Calculated properties

Q: What does rev-vdW-DF2 give for AgPb4O4Cl in P4/n (-2.25% biaxial strain in the (001) plane)?
A: The strain normal to the (001) plane is 1.064 %.